Computed values

LAK on r2SCAN geometries gives a Zn atom (bonded to 3 O; 3.51 Å from the defect) at an O vacancy (charge 0; the missing O was bonded to 2 Ga and 1 Zn; nearest metals Ga at 1.6 Å, Ga at 1.7 Å, Zn at 2.6 Å, Ga at 3.3 Å and Zn at 3.5 Å) in a-InGaZnO4 at a low density of 5.24 g/cm³ (remark: such values missed their lab check; a learned potential made the glass) a C_Q (e²qQ/h) of ⁶⁷Zn of 54.2 MHz.

LAK on r2SCAN geometries gives a Zn atom (bonded to 4 O; 2.45 Å from the defect) at interstitial H (charge +1; as a hydroxyl; nearest metals Zn at 2.4 Å, Zn at 2.5 Å, In at 2.6 Å, In at 2.7 Å and In at 2.9 Å) in a-In-Zn-O (cation ratio In:Zn = 2:1) (remark: such values missed their lab check; a learned potential made the glass) a C_Q (e²qQ/h) of ⁶⁷Zn of 18.4 MHz.

r2SCAN with semicore states predicts that a Zn atom (bonded to 4 O at 1.97 to 2.06 Å) in amorphous In-Ga-Zn oxide (In:Ga:Zn = 1:1:4) (defect-free, quenched sample 2) (remark: such values missed their lab check; a learned potential made the glass) has a C_Q (e²qQ/h) of ⁶⁷Zn of -19.5 MHz.

r2SCAN with semicore states predicts that a Zn atom (bonded to 4 O at 1.94 to 1.98 Å) in a-Ga-Zn-O (cation ratio Ga:Zn = 1:2) (quenched sample no. 2, free of defects) (remark: such values missed their lab check; a learned potential made the glass) has a C_Q (e²qQ/h) of ⁶⁷Zn of -23.4 MHz.